Compound & Symmetry & Case & Functional & Remark & Surface energy [J/m^2] \\
\hline
monoclinic Na$_2$CN$_2$(100) slab & C2/m & film thickness 9.5 Å & rev-vdW-DF2 & doubtful: it includes the strain energy of another functional's geometry & 0.72 \\
hexagonal TaNbN$_2$(10$\bar{1}$0) slab & P$\bar{6}$2m & film thickness 14.6 Å & HSE06 & doubtful: it includes the strain energy of another functional's geometry & 3.50 \\
PdCu2 & I4/mmm & (001) surface, 8.9 Å film & vdW-DF-cx & doubtful: it includes the strain energy of another functional's geometry & 2.23 \\
tetragonal Y$_3$Pd$_2$(100) slab & P4/mbm & film thickness 11.5 Å & MEAM (force field) & - & 2.50 \\
tetragonal Sc$_2$BiO$_2$(101) slab & I4/mmm & film thickness 3.5 Å & r2SCAN & - & 0.82 \\
orthorhombic BaMo$_2$F$_8$(010) slab & Immm & film thickness 8.3 Å & WC & not the ground state; doubtful: it includes the strain energy of another functional's geometry & 0.10 \\
cubic Sr$_2$PdAg(110) slab & Fm$\bar{3}$m & film thickness 5.3 Å & r2SCAN & - & 0.51 \\
CoPt & I41/amd & (110) surface, 9.2 Å film & r2SCAN & doubtful: it includes the strain energy of another functional's geometry & 2.08 \\
tetragonal MgNi$_2$Ga(110) slab & P4/mmm & film thickness 6.2 Å & r2SCAN & - & 1.32 \\
ZnMoN2 & P63mc & (11-20) surface, 4.3 Å film & PBEsol & - & 2.18 \\
tetragonal CuGaAl(101) slab & P4/nmm & film thickness 9.9 Å & HSE06 & doubtful: it includes the strain energy of another functional's geometry & 1.22 \\
tetragonal HfAsP(100) slab & P4/nmm & film thickness 14.3 Å & r2SCAN+SOC & doubtful: it includes the strain energy of another functional's geometry & 1.42 \\
alpha-OsP$_4$(010) slab & - & film thickness 9.3 Å & MACE-MPA-0 (machine-learned potential) & - & 1.42 \\
Ni3Sn & P63/mmc & (0001) surface, 4.2 Å film & PET-OMat-S (machine-learned potential) & - & 1.33 \\
D019 MoIr$_3$(10$\bar{1}$0) slab & - & film thickness 9.5 Å & r2SCAN & - & 3.01 \\
Sr2PdIn2 & C2/m & (010) surface, 8.8 Å film & LDA & doubtful: it includes the strain energy of another functional's geometry & 0.91 \\
tetragonal NbGa(001) slab & I4$_1$/amd & film thickness 14.8 Å & PBEsol & - & 2.43 \\
rhombohedral BaRh$_2$Zn(11$\bar{2}$0) slab & R$\bar{3}$m & film thickness 6.6 Å & r2SCAN & - & 1.13 \\
YScCS & P63mc & (11-20) surface, 7.1 Å film & PET-OMat-S (machine-learned potential) & - & 1.35 \\
tetragonal Cu$_4$MnSe$_4$(001) slab & I$\bar{4}$2m & film thickness 11.1 Å & PET-OMat-S (machine-learned potential) & - & 0.52 \\
rhombohedral Zr$_2$Ti$_2$C$_3$N(11$\bar{2}$0) slab & R$\bar{3}$m & film thickness 4.7 Å & PET-OMAD-S (machine-learned potential) & - & 3.48 \\
orthorhombic MgCd$_2$SSe$_2$(001) slab & Immm & film thickness 11.7 Å & HSE06 & - & 0.47 \\
tetragonal PtAg$_5$(110) slab & P4/mmm & film thickness 4.0 Å & HSE06 & doubtful: it includes the strain energy of another functional's geometry & 1.05 \\
monoclinic K$_2$OsBr$_6$(110) slab & C2/m & film thickness 11.7 Å & HSE06 & - & 0.05 \\
TiIrAu & C2/m & (100) surface, 8.7 Å film & PET-OMAD-S (machine-learned potential) & - & 1.97 \\
tetragonal Fe$_2$Al(100) slab & I4/mmm & film thickness 7.2 Å & MEAM (force field) & - & 2.18 \\
orthorhombic BaInSb(100) slab & Pnma & film thickness 8.2 Å & HSE06 & doubtful: it includes the strain energy of another functional's geometry & 0.67 \\
FrTlCl3 & Fm-3m & (110) surface, 11.7 Å film & r2SCAN+D4 & - & 0.20 \\
S1 Se1 Te1 Zn3 & Imm2 & (100) slab, 8.1 Å thick layer & MACE-MPA-0 (machine-learned potential) & - & 0.23 \\
tetragonal Nb$_2$Ru(001) slab & I4/mmm & film thickness 19.1 Å & LDA & doubtful: it includes the strain energy of another functional's geometry & 3.44 \\
monoclinic Fe$_2$Co$_2$Al$_7$(010) slab & C2/m & film thickness 11.1 Å & PET-OMat-S (machine-learned potential) & - & 1.96 \\
monoclinic In$_2$Ga$_3$P$_2$Sb$_3$(010) slab & Cm & film thickness 6.4 Å & PBEsol & - & 0.57 \\